crystal & symmetry & case & method & remark & result & observed \\
\hline
strontium scandium telluride (SrSc$_2$Te$_4$) & P2$_1$/m & Y incorporated on the Sr sublattice (YSr), 1 in 4 & r²SCAN & - & substitution energy 0.58 eV & - \\
(110) ordered MgSe$_{0.5}$Te$_{0.5}$ surface & I-42d & 13.1 Å film & r²SCAN+D4 & - & E$_{vac}$ − E$_{CBM}$ 3.04 eV & - \\
palladium telluride (Pd$_8$Te) & I4/mmm & (110) face, 11.7 Å film & r²SCAN & - & mean nearest-neighbour (NN) spacing 2.725 Å; slab thickness between the outermost nuclei 9.792 Å; minimum atomic pair distance r$_{min}$ 2.684 Å & - \\
LaIr4B4 & P42/n & neutral H interstitial, 36-atom cell, from the pure elements & r²SCAN+SOC & doubtful: it includes the strain energy of another functional's geometry & formation energy 0.79 eV & - \\
Bi$_2$ScSbSe$_6$ & - & atomically thin sheet & LDA & doubtful & E$_{vac}$ − E$_{CBM}$ 5.09 eV & - \\
BaAg2HfSe4 & I222 & - & PBEsol & - & bulk modulus B 36 GPa & - \\
antifluorite Rb2O & Fm-3m & (110) surface, 4.7 Å film & PBEsol & - & specific surface energy 0.21 J/m^2 & - \\
BiAsS3 & Pnma & (010) surface, 7.5 Å film & r²SCAN & - & E$_{vac}$ − E$_{VBM}$ 5.45 eV & - \\
half-Heusler PdZrGe & - & Sc incorporated on the Zr sublattice (ScZr), 1 in 8 & MS2 & - & computed widest gap in the density of states around E$_F$ 0.623 eV; computed highest occupied to lowest unoccupied eigenvalue gap 0.000 eV & - \\
In$_2$Al$_{10}$P$_4$Bi$_3$As$_5$ & P1 & - & r²SCAN & - & reciprocal of the direction-averaged inverse hole effective mass 0.232 m₀ & - \\
strontium aluminum sulfide (SrAl$_2$S$_4$) & Cccm & neutral vacant Al site (VAl), 28-atom cell & r²SCAN & - & computed widest gap in the density of states around E$_F$ 1.494 eV; computed highest occupied to lowest unoccupied eigenvalue gap 0.000 eV & - \\
SiC & Amm2 & (010) surface, 6.3 Å film & non-SCC DFTB (tight binding) & - & specific surface energy 2.09 J/m^2 & SiC (hexagonal, P63mc): mean surface energy 3 J/m² \\